First-principles data

## Ga2S2Te (I4_1md, tetragonal), -2% biaxial strain in the (110) plane
EV93 results
remark: doubtful
hole conductivity effective mass (directional harmonic mean): 0.703 m_0

## Sn4H8N2S2 (C2/c)
optB88-vdW results
hole conductivity effective mass (directional harmonic mean): 2.698 m_0

## hexagonal SrNiO3 (P6_3/mmc, hexagonal), at 3 GPa
rev-vdW-DF2 results
hole conductivity effective mass (directional harmonic mean): 3.309 m_0

## Ga2Te5 (I4/m, tetragonal)
DFT (PBEsol) results
hole conductivity effective mass (directional harmonic mean): 0.285 m_0

## BaGe3O4 (P-62c), +0.8% biaxial strain in the (10-10) plane
DFT (PBEsol) results
hole conductivity effective mass (directional harmonic mean): 0.809 m_0
E_strained − E_unstrained: 0.569 meV per atom
half-trace of the in-plane stress tensor (compression negative): 0.757 GPa

## C7H3ClN2O2 (P-1, triclinic), at 1.5 GPa
HSE06+D3(BJ) results
remark: doubtful
hole conductivity effective mass (directional harmonic mean): 3.099 m_0

## Hg4Se3S (Cm)
MVS results
hole conductivity effective mass (directional harmonic mean): 0.718 m_0
optical transition energy (median): 5.106 eV

## Mg2CdZnO4 (P3m1, trigonal), +2.4% biaxial strain in the (0001) plane, other dimensions held
optPBE-vdW results
hole conductivity effective mass (directional harmonic mean): 0.999 m_0
E_strained − E_unstrained: 10.59 meV per atom
half-trace of the in-plane stress tensor (compression negative): 5.247 GPa

## BaCaRuGaO6 (F-43m, cubic)
MVS results
remark: not the ground state; doubtful
hole conductivity effective mass (directional harmonic mean): 1.860 m_0

## PbZn7O8 (P3m1, trigonal)
DFT (r2SCAN) results
hole conductivity effective mass (directional harmonic mean): 2.612 m_0

## LaTlS2 (R-3m)
DFT (PBEsol) results
hole conductivity effective mass (directional harmonic mean): 0.396 m_0
shear modulus (VRH average): 22.85 GPa
Young's modulus (Voigt–Reuss–Hill average): 58.78 GPa
elastic stiffness c11: 81.74 GPa
elastic stiffness c12: 28.40 GPa

## ScB2N3 (P6_3/m, hexagonal), on the lattice of AlB2N3
rVV10 results
hole conductivity effective mass (directional harmonic mean): 1.911 m_0

## ZnMgSe2 (Pmc2_1, orthorhombic)
DFT (r2SCAN) results
hole conductivity effective mass (directional harmonic mean): 0.455 m_0

## Ga2Sb2Te5Se (P1, triclinic)
DFT (r2SCAN) results
remark: doubtful
hole conductivity effective mass (directional harmonic mean): 0.479 m_0

## C11H24Cl6Tl2Te2 (P-1, triclinic)
r2SCAN+D3(BJ)-ATM results
hole conductivity effective mass (directional harmonic mean): 4.230 m_0

## C6H2Cl2O4 (P2_1/c, monoclinic)
TASK results
hole conductivity effective mass (directional harmonic mean): 3.052 m_0

## NaP3O8 (C2/m, monoclinic)
DFT (PBEsol) results
hole conductivity effective mass (directional harmonic mean): 1.628 m_0
optical transition energy (median): 12.29 eV

## chalcopyrite AgInS2 (I-42d, tetragonal)
DFT (r2SCAN) results
hole conductivity effective mass (directional harmonic mean): 0.357 m_0

## PbZrO3 (Amm2), +0.75% uniaxial strain along [001]
DFT (PBEsol) results
hole conductivity effective mass (directional harmonic mean): 0.579 m_0
E_strained − E_unstrained: 0.341 meV per atom
uniaxial stress (+ tensile, − compressive): 1.004 GPa

## C2H4N2S2 (P21/c)
DFT (LDA) results
remark: doubtful
hole conductivity effective mass (directional harmonic mean): 1.606 m_0

## CsClF6 (R-3, rhombohedral)
DFT (PBEsol) results
remark: doubtful
hole conductivity effective mass (directional harmonic mean): 3.889 m_0

## Nb2PbO6 (C2/c, monoclinic)
DFT (r2SCAN) results
remark: doubtful
hole conductivity effective mass (directional harmonic mean): 1.395 m_0

## Cd2HgZn2Te5 (R3m, rhombohedral)
AK13 results
hole conductivity effective mass (directional harmonic mean): 0.308 m_0

## C6H6N2O2 (Pna2_1, orthorhombic)
r2SCAN+D3(BJ) results
hole conductivity effective mass (directional harmonic mean): 5.364 m_0